Simulation summary

At the r²SCAN+U level, YbPuSi2O7 in C2 shows a principal component of the electric field gradient at the silicon site of 2.20 ×10²¹ V/m² and an EFG asymmetry parameter η at the Si site of 0.21.
According to r²SCAN, In₈GaBi₂ in Immm has a principal component of the electric field gradient at the gallium site of 5.46 ×10²¹ V/m², an EFG asymmetry parameter η at the Ga site of 0.15, a Ga NQCC (absolute value) of 22.6 MHz, a max. NQR freq. (Ga) of 11.3 MHz, a principal component of the electric field gradient at the bismuth site of 19.3 ×10²¹ V/m² and an EFG asymmetry parameter η at the Bi site of 0.95.
According to r²SCAN, LuScO₃ (lutetium scandium oxide) in P6₃cm has a principal component of the electric field gradient at the scandium site of -7.04 ×10²¹ V/m², an EFG asymmetry parameter η at the Sc site of 0.00, a Sc NQCC (absolute value) of 37.4 MHz and a max. NQR freq. (Sc) of 8.02 MHz.
According to r²SCAN, Y₅RhIn₂ in Pbam has a principal component of the electric field gradient at the rhodium site of -14.0 ×10²¹ V/m², an EFG asymmetry parameter η at the Rh site of 0.67, a principal component of the electric field gradient at the indium site of 11.6 ×10²¹ V/m², an EFG asymmetry parameter η at the In site of 0.12, an In NQCC (absolute value) of 217 MHz and a max. NQR freq. (In) of 36.1 MHz.